DFT results

compound, space group, theory, result
Zn6Au4Y, "P-6m2, no. 187", r2SCAN, shortest Au–Zn bond length 2.54 Å; shortest Y–Au bond length 3.21 Å
Ga2Ir2Ca, "I4/mmm, no. 139", r2SCAN, resistivity–mean free path product along the worst axis 51.5 ×10⁻¹⁶ Ω m²
IrTeSe2, "P1, no. 1", HSE06, theoretical minimum direct band gap 1.33 eV; theoretical band gap in the presence of spin-orbit coupling 0.34 eV; theoretical smallest direct gap including spin–orbit coupling (SOC) 1.24 eV
LaTiMnGe2, I-4m2, r2SCAN, K_0 86 GPa
PtC10N2H8Cl2F2, "P-1, no. 2", r²SCAN+rVV10, 24 component of the elastic stiffness tensor in Voigt notation -2.5 GPa; 25 component of the elastic stiffness tensor in Voigt notation -2.1 GPa; 26 component of the elastic stiffness tensor in Voigt notation -0.7 GPa; 34 component of the elastic stiffness tensor in Voigt notation -6.9 GPa; 35 component of the elastic stiffness tensor in Voigt notation -3.8 GPa; 36 component of the elastic stiffness tensor in Voigt notation -0.3 GPa
WNbBa2O6, "Fm-3m, no. 225", r²SCAN+U, Ba-site V_zz -0.018 ×10²¹ V/m²; EFG asymmetry parameter η at the Ba site 0.00; unsigned quadrupole coupling constant (QCC) of Ba 0.103 MHz; highest NQR transition frequency for Ba 0.051 MHz; Nb-site V_zz -0.25 ×10²¹ V/m²; EFG asymmetry parameter η at the Nb site 0.00
Bi12Ni4Sr, "Im-3, no. 204", r²SCAN+rVV10, bare Drude plasma energy 3.67 eV; lowest plasmon energy 14.74 eV; localized surface plasmon resonance quality factor −ε_1/ε_2 at 633 nm 0.33; total solar absorptance of an opaque surface 33 %; luminous transmittance T_lum for a 10 nm thin film 19 %; average imaginary part of the interband relative permittivity (800–2500 nm) 51
Ti2TaO6, P42nm, r²SCAN+U, n(Ti 3d) per atom summed over filled states 1.9; VBM-referenced center of mass of the occupied Ti 3d partial DOS -4.65 eV; n(Ta 5d) per atom summed over filled states 2.3; VBM-referenced center of mass of the occupied Ta 5d partial DOS -6.33 eV; n(O 2p) per atom summed over filled states 4.9; VBM-referenced center of mass of the occupied O 2p partial DOS -4.94 eV